When rhombohedral InGeTe in #166 is calculated with Boltzmann equation in r2SCAN+rVV10 (remark: without scattering by electrons), the lattice thermal conductivity anisotropy ratio κ_max/κ_min at 300 K (BTE, r2SCAN) is 7.87, the lattice thermal conductivity along the least conductive direction at 300 K (BTE, r2SCAN) is 1.70 W m-1 K-1, the average lattice thermal conductivity at 300 K from the Boltzmann transport equation with r2SCAN is 9.50 W m-1 K-1 and the average κ_lat (r2SCAN+vdW, 300 K, grain size 20 nm) is 2.36 W m-1 K-1.

We ran Boltzmann equation in r2SCAN on cubic MnSc2H6 in #225 (remark: without scattering by electrons or spins; metallic, and in good metals electrons carry most of the heat; the lattice part leaves out scattering by electrons, so may be too high) and found that its lattice thermal conductivity anisotropy ratio κ_max/κ_min at 300 K (BTE, r2SCAN) is 1.00, its lattice thermal conductivity along the least conductive direction at 300 K (BTE, r2SCAN) is 22.84 W m-1 K-1 and its average lattice thermal conductivity at 300 K from the Boltzmann transport equation with r2SCAN is 22.84 W m-1 K-1.

We ran Boltzmann equation in r2SCAN on Cd3ZnSe4 in P-43m and found that its lattice thermal conductivity anisotropy ratio κ_max/κ_min at 300 K (BTE, r2SCAN) is 1.00, its lattice thermal conductivity along the least conductive direction at 300 K (BTE, r2SCAN) is 5.73 W m-1 K-1, its average frequency-normalised phonon broadening at 300 K at the r2SCAN level is 2.3 % and its average lattice thermal conductivity at 300 K from the Boltzmann transport equation with r2SCAN is 5.73 W m-1 K-1.

We ran Boltzmann equation in r2SCAN+rVV10 on monoclinic CdAgTlTe3 in #8 (remark: without scattering by electrons) and found that its lattice thermal conductivity anisotropy ratio κ_max/κ_min at 300 K (BTE, r2SCAN) is 1.13, its lattice thermal conductivity along the least conductive direction at 300 K (BTE, r2SCAN) is 1.34 W m-1 K-1 and its average lattice thermal conductivity at 300 K (r2SCAN+rVV10) is 1.43 W m-1 K-1.

When MnVO4 in Imma is calculated with Boltzmann equation in r2SCAN (remark: without scattering by spins), the lattice thermal conductivity anisotropy ratio κ_max/κ_min at 300 K (BTE, r2SCAN) is 3.71, the lattice thermal conductivity along the least conductive direction at 300 K (BTE, r2SCAN) is 4.99 W m-1 K-1 and the κ_l,avg at T = 300 K (r²SCAN) is 12.89 W m-1 K-1.

We ran Boltzmann equation in r2SCAN+rVV10 on monoclinic InAsS4 in #10 (remark: without scattering by electrons) and found that its lattice thermal conductivity anisotropy ratio κ_max/κ_min at 300 K (BTE, r2SCAN) is 4.20, its lattice thermal conductivity along the least conductive direction at 300 K (BTE, r2SCAN) is 1.65 W m-1 K-1 and its average lattice thermal conductivity at 300 K from the Boltzmann transport equation with r2SCAN is 5.05 W m-1 K-1.

When orthorhombic Y3Gd5O12 in #24 is calculated with Boltzmann equation in r2SCAN (remark: without scattering by spins), the lattice thermal conductivity anisotropy ratio κ_max/κ_min at 300 K (BTE, r2SCAN) is 1.04, the lattice thermal conductivity along the least conductive direction at 300 K (BTE, r2SCAN) is 9.54 W m-1 K-1 and the average lattice thermal conductivity at 300 K from the Boltzmann transport equation with r2SCAN is 9.76 W m-1 K-1.

We ran Boltzmann equation in r2SCAN on Hf2ZrN4 in Cmcm and found that its lattice thermal conductivity anisotropy ratio κ_max/κ_min at 300 K (BTE, r2SCAN) is 2.39, its lattice thermal conductivity along the least conductive direction at 300 K (BTE, r2SCAN) is 8.22 W m-1 K-1, its average frequency-normalised phonon broadening at 300 K at the r2SCAN level is 1.7 % and its average lattice thermal conductivity at 300 K from the Boltzmann transport equation with r2SCAN is 12.49 W m-1 K-1.

We ran Boltzmann equation in r2SCAN on tetragonal BeGeAs2 in #122 and found that its lattice thermal conductivity anisotropy ratio κ_max/κ_min at 300 K (BTE, r2SCAN) is 1.03, its lattice thermal conductivity along the least conductive direction at 300 K (BTE, r2SCAN) is 45.17 W m-1 K-1, its average frequency-normalised phonon broadening at 300 K at the r2SCAN level is 0.2 % and its average lattice thermal conductivity at 300 K from the Boltzmann transport equation with r2SCAN is 46.10 W m-1 K-1.

When monoclinic Mg3Se2S in #9 is calculated with Boltzmann equation in r2SCAN, the lattice thermal conductivity anisotropy ratio κ_max/κ_min at 300 K (BTE, r2SCAN) is 1.22, the lattice thermal conductivity along the least conductive direction at 300 K (BTE, r2SCAN) is 11.65 W m-1 K-1, the average phonon broadening relative to mode frequency at 300 K from the BTE with the r2SCAN functional is 0.75 % and the average lattice thermal conductivity at 300 K from the Boltzmann transport equation with r2SCAN is 12.88 W m-1 K-1.

When orthorhombic MnBa2Se3 in #62 is calculated with Boltzmann equation in r2SCAN+rVV10 (remark: without scattering by spins), the lattice thermal conductivity anisotropy ratio κ_max/κ_min at 300 K (BTE, r2SCAN) is 1.90, the lattice thermal conductivity along the least conductive direction at 300 K (BTE, r2SCAN) is 1.39 W m-1 K-1 and the average lattice thermal conductivity at 300 K (r2SCAN+rVV10) is 1.88 W m-1 K-1.

When cubic Ru4CeAs12 in #204 is calculated with Boltzmann equation in r2SCAN (remark: without scattering by electrons or spins; metallic, and in good metals electrons carry most of the heat; the lattice part leaves out scattering by electrons, so may be too high), the lattice thermal conductivity anisotropy ratio κ_max/κ_min at 300 K (BTE, r2SCAN) is 1.00, the lattice thermal conductivity along the least conductive direction at 300 K (BTE, r2SCAN) is 6.58 W m-1 K-1 and the κ_l,avg at T = 300 K (r²SCAN) is 6.58 W m-1 K-1.

We ran Boltzmann equation in r2SCAN on tetragonal Hf2La2O5S2 in #139 and found that its lattice thermal conductivity anisotropy ratio κ_max/κ_min at 300 K (BTE, r2SCAN) is 2.45, its lattice thermal conductivity along the least conductive direction at 300 K (BTE, r2SCAN) is 4.86 W m-1 K-1, its average frequency-normalised phonon broadening at 300 K at the r2SCAN level is 1.6 % and its average lattice thermal conductivity at 300 K from the Boltzmann transport equation with r2SCAN is 9.55 W m-1 K-1.

When SrSn2P2 in R-3m is calculated with Boltzmann equation in r2SCAN+rVV10 (remark: without scattering by electrons), the lattice thermal conductivity anisotropy ratio κ_max/κ_min at 300 K (BTE, r2SCAN) is 1.74, the lattice thermal conductivity along the least conductive direction at 300 K (BTE, r2SCAN) is 4.75 W m-1 K-1 and the average lattice thermal conductivity at 300 K from the Boltzmann transport equation with r2SCAN is 7.09 W m-1 K-1.

When stannite HgCu2GeTe4 is calculated with Boltzmann equation in r2SCAN (remark: without scattering by electrons), the lattice thermal conductivity anisotropy ratio κ_max/κ_min at 300 K (BTE, r2SCAN) is 1.25, the lattice thermal conductivity along the least conductive direction at 300 K (BTE, r2SCAN) is 2.21 W m-1 K-1 and the average lattice thermal conductivity at 300 K from the Boltzmann transport equation with r2SCAN is 2.57 W m-1 K-1.

When kesterite SnZnAg2Te4 is calculated with Boltzmann equation in r2SCAN+rVV10, the lattice thermal conductivity anisotropy ratio κ_max/κ_min at 300 K (BTE, r2SCAN) is 1.04, the lattice thermal conductivity along the least conductive direction at 300 K (BTE, r2SCAN) is 1.41 W m-1 K-1, the average frequency-normalised phonon broadening at 300 K from r2SCAN including dispersion interactions is 4.3 % and the average lattice thermal conductivity at 300 K from the Boltzmann transport equation with r2SCAN is 1.46 W m-1 K-1.

We ran Boltzmann equation in r2SCAN+rVV10 on monoclinic Mn3NaCl8 in #12 (remark: without scattering by electrons or spins) and found that its lattice thermal conductivity anisotropy ratio κ_max/κ_min at 300 K (BTE, r2SCAN) is 3.54, its lattice thermal conductivity along the least conductive direction at 300 K (BTE, r2SCAN) is 0.63 W m-1 K-1 and its average lattice thermal conductivity at 300 K from the Boltzmann transport equation with r2SCAN is 1.45 W m-1 K-1.

When Hg2Ge2AsP3 in C2 is calculated with Boltzmann equation in r2SCAN (remark: without scattering by electrons), the lattice thermal conductivity anisotropy ratio κ_max/κ_min at 300 K (BTE, r2SCAN) is 1.11, the lattice thermal conductivity along the least conductive direction at 300 K (BTE, r2SCAN) is 1.88 W m-1 K-1 and the κ_l,avg at T = 300 K (r²SCAN) is 2 W m-1 K-1.

When orthorhombic CrYB4 in #55 is calculated with Boltzmann equation in r2SCAN (remark: without scattering by electrons or spins), the lattice thermal conductivity anisotropy ratio κ_max/κ_min at 300 K (BTE, r2SCAN) is 1.26, the κ_lat along the lowest-conductivity axis (T = 300 K, r²SCAN) is 46.5 W m-1 K-1 and the average lattice thermal conductivity at 300 K from the Boltzmann transport equation with r2SCAN is 51.47 W m-1 K-1.

When rhombohedral ScMg2SbO6 in #146 is calculated with Boltzmann equation in r2SCAN, the lattice thermal conductivity anisotropy ratio κ_max/κ_min at 300 K (BTE, r2SCAN) is 1.03, the lattice thermal conductivity along the least conductive direction at 300 K (BTE, r2SCAN) is 11.76 W m-1 K-1, the average frequency-normalised phonon broadening at 300 K at the r2SCAN level is 1.1 % and the average lattice thermal conductivity at 300 K from the Boltzmann transport equation with r2SCAN is 11.99 W m-1 K-1.

When rhombohedral Y2SiTe in #166 is calculated with Boltzmann equation in r2SCAN (remark: without scattering by electrons; metallic, and in good metals electrons carry most of the heat; the lattice part leaves out scattering by electrons, so may be too high), the lattice thermal conductivity anisotropy ratio κ_max/κ_min at 300 K (BTE, r2SCAN) is 1.07, the lattice thermal conductivity along the least conductive direction at 300 K (BTE, r2SCAN) is 12.70 W m-1 K-1 and the κ_l,avg at T = 300 K (r²SCAN) is 12.98 W m-1 K-1.

When tetragonal In2CuAsTe2 in #119 is calculated with Boltzmann equation in r2SCAN (remark: without scattering by electrons), the lattice thermal conductivity anisotropy ratio κ_max/κ_min at 300 K (BTE, r2SCAN) is 1.45, the lattice thermal conductivity along the least conductive direction at 300 K (BTE, r2SCAN) is 6.70 W m-1 K-1 and the κ_l,avg at T = 300 K (r²SCAN) is 8.7 W m-1 K-1.

We ran Boltzmann equation in r2SCAN on orthorhombic Co2FeO4 (iron cobaltite) in #74 (remark: without scattering by spins) and found that its lattice thermal conductivity anisotropy ratio κ_max/κ_min at 300 K (BTE, r2SCAN) is 1.17, its lattice thermal conductivity along the least conductive direction at 300 K (BTE, r2SCAN) is 21.89 W m-1 K-1 and its κ_l,avg at T = 300 K (r²SCAN) is 23.5 W m-1 K-1.

When hexagonal AlSc3N2 in #194 is calculated with Boltzmann equation in r2SCAN (remark: without scattering by electrons; metallic, and in good metals electrons carry most of the heat; the lattice part leaves out scattering by electrons, so may be too high), the lattice thermal conductivity anisotropy ratio κ_max/κ_min at 300 K (BTE, r2SCAN) is 1.67, the lattice thermal conductivity along the least conductive direction at 300 K (BTE, r2SCAN) is 7.03 W m-1 K-1 and the κ_l,avg at T = 300 K (r²SCAN) is 10.2 W m-1 K-1.